First-principles data

DFT-PBEsol run on HoInSe2 (space group R-3m, No. 166) finished: calculated electronic band gap = 0.0 eV
rVV10 run on Sb4TeSe3Cl4 (space group P3m1) finished: mean atomic volume = 29 Å³/atom
DFT-PBEsol run on Ni6AgAu (space group P4/mmm, No. 123), spins ferromagnetic finished: formation energy per atom = 0.2 eV/atom
MACE-MPA-0 (machine-learned potential) run on VCoGe (space group Pnma), -0.8% biaxial strain in the (001) plane finished: mean atomic volume = 13 Å³/atom